DFT results

PH2/RuSi(110) (CsCl-type, Ru/Si-terminated) | rev-vdW-DF2 | shortest adsorbate-to-substrate P–Ru bond distance: 2.37 Å | P-H bond length of the adsorbed species: 1.43 Å
pristine Co(0001), reaction [C2H5O]* + MoO2Cl2 → Cl* + [C2H5O]MoO2Cl at a full inhibitor layer of ethanol (bound by EtOH → C2H5O* + ½ H2; 5.4 per nm²), 1.47 nm² cell, gas at 10 Pa | transition-state theory on optB88-vdW//r2SCAN+rVV10 (remark: not checked against measurements; from a constrained structure, not a true saddle; the top may be a constrained point on the way into the layer; with estimated vibrations) | log10 of the reverse rate constant in s⁻¹ at 400 °C: 4.0 | log10 of the reaction probability at 400 °C: -2.7
gas-phase negative ion formation via e⁻ + SbOF2 → SbOF⁻ + F | ωB97M-V//ωB97X-D3(BJ) (remark: not checked against measurements) | thermochemical threshold at 0 K: 1.40 eV
Pt2Al3 in P-3m1 | HSE06 hybrid DFT (remark: not checked against measurements) | total Fermi surface area, summed over both spins: 17.9 Å⁻² | average Fermi velocity: 12.0 ×10⁵ m/s | Fermi-level DOS per atom: 0.151 states/(eV atom)
zinc-blende AlAs, Zr substitutional on Al, with the pure elements as reservoirs | r2SCAN with HSE06 band edges (remark: not checked against measurements) | defect formation energy at mid-gap: 0.64 eV | equilibrium charge state for a mid-gap Fermi level: 1 e
reaction Ti(CH3CH(CH3)OH)(CH3CH(CH3)O)N* → Ti(CH3CH(CH3)O)N* + CH3CH(CH3)OH* on N/Ti-terminated TiN(100) | harmonic transition-state theory on rev-vdW-DF2 (remark: this method missed its lab check on barriers) | log10(k_f/s⁻¹) at 200 °C: 4.4 | log10(k_f/s⁻¹) at 300 °C: 5.8 | log10(k_f/s⁻¹) at 400 °C: 6.8
ZB Al0.67Sc0.33N containing 25% gallium (cation basis), stress-free, one quasi-random Al20Sc16Ga12N48 cell | r2SCAN+rVV10 | effective coordination number of N: 3.9 | average first-shell bond length of N: 1.965 Å
gas-phase dissociation As(vinyl)⁺ → As + C2H3⁺ | ωB97M-V//ωB97X-D3(BJ) (remark: not checked against measurements) | ΔE of dissociation at 0 K: 3.14 eV
isolated neutral Hf–W diatomic system, lowest electronic state found, spin-unrestricted | scalar-relativistic PBE0 (remark: unlike r2SCAN's) | net number of unpaired electrons at 0.45 Å: 4
bare C54-TiSi2(001), O atom (bonded to C; O-C 1.15 Å; one of 3 alike) of intact adsorbed W(CO)6, coverage 0.64 per nm² | r2SCAN+rVV10 (remark: the thin slab distorts; the surface is metastable, as it has a lower form; at best metastable, as a reacted form is lower) | Δz above the uppermost heavy atom of the adsorbate-free surface: 4.4 Å
gaseous Ru(C2Me2)(CO)3, name: (2-butyne)tricarbonylruthenium | ωB97M-V without VV10//ωB97X-D3(BJ) | electric dipole moment: 2.54 D
gaseous MnI, name: manganese monoiodide | binary-encounter-Bethe (BEB) theory on Hartree-Fock orbitals with an ωB97M-V threshold (remark: not checked against measurements; Hartree-Fock's electronic state may differ from DFT's) | 8 eV total electron ionisation (EI) cross-section: 0.0870 Å² | 10 eV total electron ionisation (EI) cross-section: 0.678 Å² | 12 eV total electron ionisation (EI) cross-section: 2.08 Å² | 15 eV total electron ionisation (EI) cross-section: 4.07 Å² | 20 eV total electron ionisation (EI) cross-section: 6.32 Å² | 30 eV total electron ionisation (EI) cross-section: 8.63 Å²